Computed values

## HfTiN2 in R-3m
DFT-LDA results
TD-DFT optical penetration depth δp at λ = 30.4 nm: 5.7 nm
TD-DFT optical penetration depth δp at λ = 58.4 nm: 6.1 nm
TDDFT reflectance at 30.4 nm: 4.19 %
TDDFT reflectance at 58.4 nm: 23.5 %

## orthorhombic In₂PO₂N in Cmc2₁, no. 36
HSE results
computed band gap: 1.26 eV

## ScMg6In3B8 in P-6m2
r²SCAN results
E_f: -0.27 eV per atom

## trigonal Cu₂NaS₂ in P3̄m1, no. 164
r²SCAN results
E_f: -0.65 eV per atom

## cubic MgNaBO₃ in P2₁3, no. 198
r²SCAN results
computed band gap: 5.40 eV

## t-SnBaF₄
HSE results
computed minimum direct band gap: 4.51 eV
computed Eg^SOC: 4.39 eV

## orthorhombic Nb₂ScO₂N₃ in Cmcm, no. 63
r²SCAN results
net magnetization: 0.00 μB per atom

## BeCN2 in I-4m2
r²SCAN results
conduction-band effective mass: 0.75 m₀

## rhombohedral Rb₂SrTe₂O₆ in R3̄, no. 148
r²SCAN results
density: 4.48 g/cm^3
formation energy ΔEcp relative to the most competing phases: 21 meV/atom
atomization energy per atom: 4.08 eV per atom

## BaMgTa2O6 in R3, wavelength: 633, thickness: 200
PBEsol, for the best-conducting or the mean polarisation results
remark: above a zero of ε1 at 1.98 eV that is too damped to count
lowest plasmon energy for the most conductive or the average polarisation: 13.51 eV

## tetragonal ThP₂Se₆ in P4₂/m, no. 84, temperature: 300
Boltzmann equation in PET-MAD, on a structure that the potential relaxed and DFT didn't results
average phonon thermal conductivity at room temperature from Boltzmann transport with an ML potential: 1.13 W/(m·K)
κL along the highest-κL direction (BTE, MLIP, 300 K): 1.35 W/(m·K)
smallest principal value of the MLIP-based BTE lattice thermal conductivity tensor at room temperature: 1.03 W/(m·K)
ratio of largest to smallest principal lattice thermal conductivity at room temperature from the phonon Boltzmann equation with a machine-learnt potential: 1.31
directionally averaged lattice thermal conductivity κL of the isotopically pure crystal at room temperature from the phonon BTE with an ML potential: 1.14 W/(m·K)
mean ratio of phonon linewidth to phonon frequency at room temperature from the Boltzmann equation with MLIP force constants: 1.8 %

## hexagonal Pb₃PtPd₂Lu₃ in P6̄2m, no. 189
r2SCAN, from the optical spectrum results
ħω_p (Drude): 3.25 eV